Calculated properties

PBE0-D3(BJ) predicts that the gas-phase reaction SnH3Et → SnH3 + Et has a reactant Sn-C distance to the leaving group of 2.151 Å, a total bond order to the leaving ligand (Wiberg-Mayer analysis) of 0.91, a relaxed force constant of the dissociating bond of 208 N/m, an atoms-in-molecules (AIM) charge on the leaving ligand in the reactant of -0.34 e and an electronic bond dissociation energy without fragment relaxation of 306 kJ/mol. PBE0-D3(BJ) gives the gas-phase reaction Sn(iPr)4 → Sn(iPr)3 + iPr a reactant Sn-C distance to the leaving group of 2.182 Å, a total bond order to the leaving ligand (Wiberg-Mayer analysis) of 0.84, a relaxed force constant of the dissociating bond of 187 N/m, an atoms-in-molecules (AIM) charge on the leaving ligand in the reactant of -0.37 e and an electronic bond dissociation energy without fragment relaxation of 292 kJ/mol.